{"compound": "3C-SiC", "space_group": "F-43m", "system": "As on C's site, charge +1, no free-carrier scattering, 1e20 defects/cm³", "method": "PBEsol (partly with r2SCAN force constants) + T-matrix and Boltzmann transport", "remark": "the same calculation in r2SCAN missed its lab check on dopants that give free carriers; the defect's scattering is probably a little low", "mean phonon-defect scattering rate from the force-constant change alone (2 THz) [ns⁻¹]": 0.049, "mean phonon-defect scattering rate from the force-constant change alone (3 THz) [ns⁻¹]": 0.30, "mean phonon-defect scattering rate from the force-constant change alone (4 THz) [ns⁻¹]": 1.2, "mean phonon-defect scattering rate from the force-constant change alone (6 THz) [ns⁻¹]": 12, "mean phonon-defect scattering rate from the force-constant change alone (8 THz) [ns⁻¹]": 110, "mean phonon-defect scattering rate from the force-constant change alone (12 THz) [ns⁻¹]": 49}
{"compound": "α-cristobalite SiO2(101) with 4.9 single silanols per nm²", "system": "etch step (*O)3Si(NH2) + H2O(g) → (*O)3Si(OH) + NH3(g) (H2O replacing NH2), 1.63 nm² cell", "method": "HSE06-D3(BJ)//r2SCAN+rVV10", "remark": "not checked against measurements", "adsorption energy before reaction (negative if bound) [eV]": -0.72, "reaction energy (from the separated reactants to the separated products) [eV]": -0.27, "reaction energy (from the separated reactants to the separated products, at the best site found) [eV]": -0.34, "reaction energy (from the separated reactants to the adsorbed products, before desorption) [eV]": -0.56, "desorption energy of the gaseous product [eV]": 0.29}
{"compound": "*NH₂N → *NHN + *H over Rh(211)", "method": "optB88-vdW//rev-vdW-DF2", "remark": "the same calculation in rev-vdW-DF2 missed its lab check", "activation barrier from the adsorbed reactant [eV]": 0.60}
{"compound": "AlN(10-10), with one NH2 on each top Al and one H on each top N", "system": "reaction N-H* + AlMe3 → N-AlMe2* + CH4 (first ligand exchange), 0.93 nm² cell", "method": "RPBE//r2SCAN+rVV10", "remark": "not checked against measurements", "adsorption energy before reaction (negative if bound) [eV]": -0.18, "reaction energy (from the separated reactants to the separated products, at the best site found) [eV]": -1.39}
{"compound": "gas-phase dissociative electron attachment e⁻ + GeMe3(StBu) → GeMe2(StBu) + CH3⁻", "method": "r2SCAN-D4//ωB97X-D3(BJ)", "remark": "not checked against measurements", "thermochemical threshold energy at 0 K [eV]": 3.13}
{"compound": "PtI₂ adspecies on the Si-terminated (011) surface of PtSi (cell axes b < a < c)", "method": "detailed balance with unit sticking on rev-vdW-DF2", "remark": "this method missed its lab check on binding energies", "log10 of the desorption rate constant in s⁻¹ (200 °C)": -30.6, "log10 of the desorption rate constant in s⁻¹ (300 °C)": -22.3, "log10 of the desorption rate constant in s⁻¹ (400 °C)": -16.5}
{"compound": "amorphous SiCN:H dielectric whose H atomic fraction is 21% (represented by Si₄₆N₃₂C₂₆H₂₈)", "system": "one HCl molecule, most favorable site in one cell, center to nearest glass atom 1.6 Å before insertion, shortest contact after insertion 1.92 Å for H–N", "method": "rev-vdW-DF2 on r2SCAN+rVV10 geometries", "remark": "not checked against measurements; the glass is a bond-switching model; bonds of the glass change; for the intact gas, which may also react with the glass; counted from a lower form of the glass", "solution energy (from the free gas, negative if bound) [eV]": -0.64}
{"compound": "5-layer stack of WSe2 in AbA BcB CaC AcA BaB stacking", "system": "stacking order: bottom → top, anions: uppercase", "method": "HSE06 on r2SCAN+rVV10 geometries", "remark": "not checked against measurements", "conduction band minimum relative to the vacuum above (at 0.53 of the way from Γ to K) [eV]": -3.582, "share of the conduction band minimum on layer 1 from the bottom [%]": 15, "share of the conduction band minimum on layer 2 from the bottom [%]": 28, "share of the conduction band minimum on layer 3 from the bottom [%]": 29, "share of the conduction band minimum on layer 4 from the bottom [%]": 20, "share of the conduction band minimum on layer 5 from the bottom [%]": 8}
{"compound": "gas-phase dissociative ionization e⁻ + V(O)Me → VMe + O⁺ + 2 e⁻", "method": "ωB97M-V//ωB97X-D3(BJ)", "remark": "not checked against measurements", "thermochemical threshold energy at 0 K [eV]": 20.03}
{"compound": "iPrOH adsorbed on Ge(100)-(2×1), with one H on each dimer atom", "system": "not dissociated, surface concentration 0.78E14 cm-2", "method": "rev-vdW-DF2//r2SCAN+rVV10", "remark": "not checked against measurements", "adsorption energy (negative if bound) [eV]": -0.32}
{"compound": "amorphous InGaZnO4 (cooled at 270 K/ps)", "system": "Zn atom (bonded to 3 O; 2.30 Å from the defect) at interstitial H (charge +1; as a hydroxyl; nearest metals Zn at 2.3 Å, Zn at 2.4 Å, Ga at 2.5 Å, Ga at 2.8 Å and In at 3.2 Å)", "method": "DFT-r2SCAN", "remark": "such values missed their lab check; a learned potential made the glass", "quadrupole coupling C_Q of ⁶⁷Zn [MHz]": 54.4, "field-gradient asymmetry η": 0.40}
{"compound": "free pair of neutral beryllium and oxygen atoms", "system": "zero of energy at infinitely separated atoms, lowest electronic state obtained", "method": "scalar-relativistic MP2", "remark": "not checked against measurements", "interaction energy (0.9 Å apart) [eV]": 6.465, "interaction energy (1 Å apart) [eV]": 0.217, "interaction energy (1.1 Å apart) [eV]": -3.102, "interaction energy (1.2 Å apart) [eV]": -4.678}